First-principles data

[HSE06 hybrid DFT] CuBaSi [P6_3/mmc] (remark: doubtful: it includes the strain energy of another functional's geometry): ΔHf = -0.24 eV atom⁻¹